formula	space group	case	method	remark	e²qQ/h (⁹¹Zr) [MHz]	local spin population from Voronoi analysis [electrons]
monoclinic ZrO<sub>2</sub>	P2<sub>1</sub>/c	As<sub>Zr</sub>, charge 0, spin 1/2, about C1 symmetry, nucleus: Zr with 7 O at 2.04 to 2.27 Å, 3.68 Å from the atom with the most spin	PBEsol on HSE06 geometries	this charge is never the stable one	24.0	0.009
ordered Hf<sub>0.5</sub>Zr<sub>0.5</sub>O<sub>2</sub>	Pc	(O<sub>i</sub> + H<sub>i</sub>) complex, polar orthorhombic phase, Hf and Zr in alternate (001) planes, charge 0, spin 1/2, about C1 symmetry, nucleus: Zr with 7 O at 2.10 to 2.24 Å, 3.6 Å from the atom with the most spin	DD-PBE0 on HSE06 geometries	this charge is never the stable one	-15.8	0.003